Computed values

Mn2GeSe4 (space group I-42m) (-2.4% uniaxial strain along [001]) was studied in DFT-r2SCAN (remark: doubtful: it relaxed to a cell whose proportions differ from the given one's by over 8%), where its hole mass (harmonic mean over directions) equals 1.774 m_e, its largest spin moment on one atom equals 4.355 μB, its orbital moment of the most magnetic element equals 0.007 μB, its energy relative to the unstrained cell equals 0.754 meV/atom and its uniaxial stress, positive in tension equals -0.378 GPa.
Within SOGGA, Sr2AlNbO6 (space group C2/m) (remark: doubtful) is found to have a hole mass (harmonic mean over directions) of 1.143 m_e.
BaScAgSe3 (space group P2_1/m) (+1.6% biaxial strain in the (001) plane, other dimensions held) was studied in DFT-r2SCAN, where its hole mass (harmonic mean over directions) equals 0.563 m_e, its energy relative to the unstrained cell equals 4.040 meV/atom and its mean in-plane stress, positive in tension equals 1.592 GPa.
C32H30O8S2 (space group P-1) (at 1.5 GPa) was studied in DFT (LDA), where its hole mass (harmonic mean over directions) equals 5.151 m_e.
Within DFT (LDA), C4H8N2O4 (space group C2/m) (+1.2% shear strain between [100] and [010]) (remark: doubtful) is found to have a hole mass (harmonic mean over directions) of 5.700 m_e.
Al4SnSe8 (space group R3m) was studied in DFT-r2SCAN (remark: doubtful: the gap is so narrow that the bands may be inverted), where its hole mass (harmonic mean over directions) equals 0.663 m_e.
MgBeZn2O4 (space group I-42m) was studied in rMS-RPBEl, where its hole mass (harmonic mean over directions) equals 0.860 m_e.
AgVO3 (space group R-3) was studied in DFT-PBEsol, where its hole mass (harmonic mean over directions) equals 1.914 m_e.
Al4GaAs5 (space group I-4) was studied in DFT (LDA), where its hole mass (harmonic mean over directions) equals 0.207 m_e.
Rb2CdGeSe4 (space group I-4) was studied in DFT-PBEsol, where its hole mass (harmonic mean over directions) equals 0.646 m_e.
Within MS2, C4H3Cl2NS (space group P2_1/c) (at 3 GPa) is found to have a hole mass (harmonic mean over directions) of 1.970 m_e.
Within DFT-PBEsol, BaZn7O8 (space group P3m1) (remark: doubtful) is found to have a hole mass (harmonic mean over directions) of 4.082 m_e.
Within rev-vdW-DF2, Al4Te4BrClI2 (space group P1) is found to have a hole mass (harmonic mean over directions) of 0.598 m_e.
hexagonal SrNiO3 was studied in DFT-PBEsol, where its hole mass (harmonic mean over directions) equals 3.253 m_e and its median energy of the optical transitions equals 2.962 eV.
Within DFT-r2SCAN, La4PdO8 (space group Cmmm) (remark: doubtful) is found to have a hole mass (harmonic mean over directions) of 3.330 m_e.
Within SCAN, Na2H4InO4Br (space group P4/nmm) (on the lattice of Na2H4InO4Cl) is found to have a hole mass (harmonic mean over directions) of 1.404 m_e.
Within DFT-r2SCAN, Mg4Ge3Se5Te2 (space group R3m) (-3% biaxial strain in the (0001) plane) is found to have a hole mass (harmonic mean over directions) of 0.957 m_e, an energy relative to the unstrained cell of 16.48 meV/atom and a mean in-plane stress, positive in tension of -3.958 GPa.
Within DFT-r2SCAN, SrAg2GeS4 (space group Pmn21) (-1.5% biaxial strain in the (100) plane) is found to have a hole mass (harmonic mean over directions) of 0.838 m_e, an energy relative to the unstrained cell of 1.478 meV/atom and a mean in-plane stress, positive in tension of -0.611 GPa.
Within DFT (LDA), pyrite-type GeN2 (space group Pa-3) (-1% uniaxial strain along [111]) (remark: doubtful) is found to have a hole mass (harmonic mean over directions) of 0.486 m_e.
ScAl2Ga2N5 (space group Imm2) was studied in mTASK, where its hole mass (harmonic mean over directions) equals 0.817 m_e.
C6H5AsO3 (space group P2_1/m) (at 1 GPa) was studied in rVV10, where its hole mass (harmonic mean over directions) equals 2.624 m_e.
CdCr2SnO6 (space group R3) was studied in PBEsol+U (remark: doubtful), where its hole mass (harmonic mean over directions) equals 3.450 m_e.
Within r2SCAN+rVV10, Cd4MnSe4Te (space group I-4) is found to have a hole mass (harmonic mean over directions) of 0.219 m_e and a largest spin moment on one atom of 4.432 μB.
Within DFT-PBEsol, Rb2KNaCu2Sb2 (space group Pm) (on the lattice of Rb2KNaCu2As2) (remark: doubtful) is found to have a hole mass (harmonic mean over directions) of 1.359 m_e.
Within rVV10, C16H10HgN4O2 (space group P-1) is found to have a hole mass (harmonic mean over directions) of 1.653 m_e.
gamma-Ge3N4 (space group Fd-3m) (-2.4% biaxial strain in the (110) plane, other dimensions held) was studied in DFT-PBEsol, where its hole mass (harmonic mean over directions) equals 0.885 m_e, its median energy of the optical transitions equals 8.112 eV, its energy relative to the unstrained cell equals 23.30 meV/atom and its mean in-plane stress, positive in tension equals -16.12 GPa.
Sr3V2O8 (space group R-3m) (+0.75% uniaxial strain along [1-100]) was studied in DFT-r2SCAN (remark: doubtful), where its hole mass (harmonic mean over directions) equals 2.148 m_e.
Pb5Mg2Se2Te5 (space group R3m) was studied in DFT-PBEsol, where its hole mass (harmonic mean over directions) equals 0.158 m_e.
C10H8I2N2Ni (space group C2/c) was studied in r2SCAN+rVV10 (remark: doubtful), where its hole mass (harmonic mean over directions) equals 4.448 m_e.
CdZrN2 (space group I4_1/amd) was studied in WC, where its hole mass (harmonic mean over directions) equals 0.573 m_e.
zinc-blende SiGe (-1% uniaxial strain along [001]) was studied in OFR2, where its hole mass (harmonic mean over directions) equals 0.176 m_e, its energy relative to the unstrained cell equals 1.076 meV/atom and its uniaxial stress, positive in tension equals -1.141 GPa.
BaYNaTe3 (space group Cmcm) was studied in DFT-PBEsol, where its hole mass (harmonic mean over directions) equals 0.359 m_e, its shear modulus (Hill average) equals 18.12 GPa, its Young's modulus (Hill average) equals 46.11 GPa, its Poisson's ratio (Hill average) equals 0.272 and its longitudinal speed of sound in a polycrystal equals 3.287 km/s.